Simulation summary

TaAs4 in C2/c; r2SCAN+rVV10, from the optical spectrum; plasma energy of the free electrons: 3.78 eV
SnV6O12 in R-3; r2SCAN, from the optical spectrum; plasma energy of the free electrons: 0.68 eV